DFT results

According to ωB97M-V with measured sublimation enthalpies, the reaction NiCp(NO)(g) + 23/4 O2(g) → Ni(s) + 5 CO2(g) + 1/2 N2(g) + 5/2 H2O(g) (remark: this method missed its lab check) has a reaction enthalpy at 298 K of -28.92 eV. At the HSE06 ΔSCF level, an Al atom (bonded to 5 O at 1.79 to 1.98 Å; 3.4 Å from the defect's centre; 2.9 Å into the amorphous Al2O3 from the interface) at a Ge dangling bond (backed by three Ge) (charge +1; 0.3 Å into the Ge from the interface) in a stack of Al2O3 film on the Ge(001) substrate (remark: atoms' shifts narrowly missed their lab check; one small model of the interface; includes a wider rearrangement of the stack; the frozen core made Al's shifts 12% off in test molecules) shows an Al 2p BE shift (reference: mean peak position inside the amorphous Al2O3, defect absent) of 0.57 eV. According to HSE06 ΔSCF on r²SCAN+rVV10 geometries, a Br atom (bonded to Ge of the surface; one of 2 alike) of reacted Br2 (split into 2 × Br (on Ge)) on bare Ge(100) p(2×2) surface with tilted dimers (coverage = 0.78/nm2) (remark: its lab check passed, but had no case like this; other products may be lower) has an EB(Br 3d5/2) (adsorbate-free surface E_vac = 0, calibrated to one experimental line) of 73.33 eV. According to ωB97M-V/C-PCM//B3LYP-D4, aqueous-phase Si–H bond scission by H2O with NH3 assistance in the Si model cluster Si(SiH3)(OH)2-H (3 additional explicit water molecules, 1 M etchant, associative mechanism) (remark: this method missed its lab check) has an effective activation Gibbs energy at 25 °C (maximum rise above the lowest preceding minimum, reactants included) of 71.2 kJ/mol and a common logarithm of the transition-state theory (TST) rate per bond per second in 1 molar etchant at 25 °C of 0.3. According to r2SCAN, an O atom (bonded to 4 Zn; 3.46 Å from the defect) at an O vacancy (charge +2; the missing O was bonded to 4 Zn; nearest metals Zn at 2.1 Å, Zn at 2.6 Å, Zn at 2.7 Å, Zn at 2.8 Å and Zn at 3.4 Å) in a-Ga-Zn-O (cation ratio Ga:Zn = 1:5) (remark: such values missed their lab check; a learned potential made the glass) has a ¹⁷O C_Q of -2.05 MHz and an EFG tensor asymmetry of 0.17. At the r²SCAN+rVV10 level, the reaction Zn-O + H2 → Zn-H + H-O of one molecule with one Zn-O bond in non-crystalline Zn2SiO4 (one Zn–O bond (3.36 Å, chosen for a low saddle-point energy), Zn under attack 3-fold coordinated by O, leaving O shared by 1 Si and 2 Zn at 65°, 113° and 139° to the bond) (remark: a learned potential made the glass; other bonds change too; reducing the cations instead may be far more favourable; the attacked bond doesn't fully break; counted from a lower form of the glass) shows a ZPE correction to the reaction energy (from the gas-phase molecule and pristine glass) of 0.20 eV. At the transition-state theory on r²SCAN+rVV10 level, the reaction O-H* + O-ZnMe* → (O)2Zn* + CH4 (later ligand exchange; following O-H* + ZnMe2 → O-ZnMe* + CH4; the grafted Zn is bonded to one O and one OH of the surface) on hydroxylated wurtzite-phase ZnO(0001) surface, with 5.6 bridging OH per nm² (1.08 nm² surface cell) (remark: this method missed its lab check on barriers; may be largely strain; the polar slab has an unscreened field) shows a log₁₀ k at 100 °C (barrier crossing, k in s⁻¹) of -7.1, a log₁₀ k at 200 °C (barrier crossing, k in s⁻¹) of -3.1, a log₁₀ k at 300 °C (barrier crossing, k in s⁻¹) of -0.5 and a log₁₀ k at 400 °C (barrier crossing, k in s⁻¹) of 1.3. According to LC-ωPBE-D3(BJ)/SMD//B3LYP-D4, the aqueous oxidation of the Si-Si bond of SiH2F-SiH3 (a silicon cluster model) by peracetic acid with HF (3 more explicit waters, c(etchant) = 1 mol/L, etchant preassembled, oxidation in multiple steps) (remark: this method missed its lab check; the change with temperature is unreliable) has a log₁₀(k_TST/s⁻¹) per bond (80 °C, [preassociated etchant] = 1 M) of -2.3.